[DFT (r2SCAN)] interstitial B at the Si-terminated NiSi2(111)/N-terminated TiN(111) coincidence interface, most stable interstitial site, one solute atom per 0.88 nm², matched at 7:12 surface cells, rotated by 10.9°, TiN strained by -2.8% and -2.8% (remark: not checked against measurements; an idealized interface, with no sites tried inside the TiN): segregation energy from an interstitial site in bulk NiSi2 (negative if bound) = -3.76 eV